crystal & symmetry & theory & remark & result & measured \\
\hline
MnAgZn6 & P4/mmm & r²SCAN & - & ρ × λ (worst axis) 12.8 ×10⁻¹⁶ Ω m²; degree of spin polarization of the current 48 % & - \\
Ce$_5$V$_2$O$_{12}$ & P1, no. 1 & r2SCAN+U & - & degree of spin polarization of the current 100 % & - \\
RbCmP$_4$O$_{12}$ & C2/c, no. 15 & r²SCAN & - & ΔE$_f$ -2.62 eV atom⁻¹ & - \\
Sc$_3$Cu$_4$Ge$_4$ & Immm, no. 71 & r²SCAN & - & intensity reflection coefficient at 450 nm 50 %; intensity reflection coefficient at 550 nm 51 %; intensity reflection coefficient at 633 nm 51 %; intensity reflection coefficient at 650 nm 51 % & - \\
Pd$_5$PtZn$_6$ & Immm, no. 71 & r²SCAN & elastically unstable & C44 79.9 GPa; C55 -16.6 GPa; C66 79.6 GPa & - \\
HfP2O7 & P21/c & r2SCAN shifted to the HSE06 gap & - & refractive index n along [010] at λ = 589 nm 1.61; n(589 nm, E ⊥ ab) 1.61; n$_a$(589 nm) 1.63 & - \\
MgIr2Si2 & I4/mmm & r²SCAN & - & total DOS at the Fermi energy calculated with SOC 0.37 per eV per atom; spin-orbit-corrected cohesive energy E$_{coh}$ 5.40 eV atom⁻¹ & - \\
Fe$_2$IrB & Cmcm, no. 63 & r2SCAN + spin-orbit coupling & - & MAE per unit volume 9.46 MJ/m³; magnetic anisotropy energy (MAE) 1.3 meV per magnetic atom; magnetic anisotropy field H$_K$ 16 T; dimensionless magnetic hardness (κ) 2.27; theoretical maximum energy product 457 kJ/m³; spin magnetisation 1.52 T & - \\
BaErMn$_2$O$_5$ & P4/nmm, no. 129 & r2SCAN+U & - & cell volume per atom 12.9 Å³/atom & - \\
Ca$_4$RhGa & C2/c, no. 15 & r²SCAN & - & optical dielectric constant (real part, 633 nm) -6.5; ε$_2$ at 633 nm 12 & - \\
trigonal Au1 Ni2 Te3 & P3̄m1 & r²SCAN & - & ΔE$_f$ -0.11 eV atom⁻¹ & - \\
As2Se & P-3m1 & r2SCAN+rVV10 & - & C$_{abs}$/V of a small sphere in water (400–700 nm) 6.7 μm²/μm³; C$_{abs}$/V of a small sphere in water (700–1350 nm) 2.0 μm²/μm³ & - \\
La$_2$Ru$_3$RhGe$_4$ & P$\bar{4}$m2, no. 115 & r²SCAN & - & modulus of rigidity 69.8 GPa; Young's modulus (Y) 176 GPa; Poisson ratio 0.26; theoretical density 8.61 g cm⁻³; bulk modulus of elasticity 121 GPa; universal anisotropy factor A$_U$ 0.21 & - \\
Ca2Pd3Sn4 & Cmce & r²SCAN & - & total DOS at the Fermi energy calculated with SOC 0.40 per eV per atom & - \\
Fr$_2$RbYCl$_6$ & Fm$\bar{3}$m, no. 225 & r2SCAN+rVV10 & - & maximum chlorine nuclear quadrupole resonance (NQR) frequency 1.92 MHz & - \\
19H-SiC & P3m1 & r2SCAN + spin-orbit coupling & - & SOC-corrected r2SCAN band gap 2.34 eV & SiC (4H, P63mc): band gap 3.26 eV (indirect) \\
EuAgBi & P6$_3$/mmc, no. 194 & r2SCAN+rVV10 & - & shortest Ag–Bi distance 2.81 angstrom; shortest Eu–Ag distance 3.47 angstrom & - \\
MnIrZn$_4$ & Cmcm, no. 63 & r²SCAN & - & mean net atomic charge of Mn from Bader analysis 0.69 e; mean net atomic charge of Ir from Bader analysis -1.19 e; mean net atomic charge of Zn from Bader analysis 0.13 e & - \\
Cu$_2$GeS$_3$ & Imm2, no. 44 & r²SCAN & - & solar absorptance α$_s$ (opaque) 71 %; T$_{vis}$ of a 10 nm film 58 %; width of the hyperbolic frequency range 0.00 eV; average imaginary part of the interband relative permittivity (800–2500 nm) 5.1 & - \\
BaVAs2O8 & P21/c & r2SCAN+U & - & shortest V–O distance 1.60 angstrom; shortest As–O distance 1.64 angstrom; shortest Ba–O distance 2.66 angstrom & - \\
CaBiCr$_2$O$_8$ & F222, no. 22 & r2SCAN+U & - & plasma energy ħω_p 0.43 eV; square root of the mean-square Fermi velocity 0.97 ×10⁵ m/s; resistivity–mean free path product (ρλ) 308 ×10⁻¹⁶ Ω m²; lowest free-carrier plasma energy 0.37 eV; highest plasma frequency ω$_p$ in any direction 0.52 eV; ρ$_{0λ}$ along the best axis 266 ×10⁻¹⁶ Ω m² & - \\
Na$_2$TlGdO$_4$ & Fmmm, no. 69 & r²SCAN & - & E(VB) − E(VB−1) in the spin channel of the valence-band maximum 0.02 eV & - \\
Y$_4$CuAu$_3$ & Pmm2, no. 25 & r²SCAN & - & optical dielectric constant (real part, 633 nm) -9.1; ε$_2$ at 633 nm 13 & - \\
Zr4CoPd & P4/mcc & r²SCAN & - & magnitude of C$_Q$(Co) 8.34 MHz; maximum cobalt nuclear quadrupole resonance (NQR) frequency 1.79 MHz; main component V$_{zz}$ of the EFG tensor at Pd -8.14 ×10²¹ V/m²; Pd-site field-gradient asymmetry parameter 0.00; magnitude of C$_Q$(Pd) 130 MHz; maximum palladium nuclear quadrupole resonance (NQR) frequency 39.0 MHz & - \\